Simulation summary

## HfVTa₄Si₄ (P4/m)
DFT-LDA results
remark: doubtful: it includes the strain energy of another functional's geometry
energy of mixing from VTa2Si2 and HfTa2Si2 in the P4/mbm structure: 22.51 meV/atom